Computed values

ZnPbP2 [I-42d], +2% biaxial strain in the (001) plane by DFT (r2SCAN) => strain energy 5.555 meV per atom, mean in-plane stress (negative in compression) 1.802 GPa
rhombohedral Rb2ZrCl6 [R-3], +1.2% biaxial strain in the (11-20) plane by r²SCAN+D3(BJ)-ATM => strain energy 0.817 meV per atom, mean in-plane stress (negative in compression) 0.369 GPa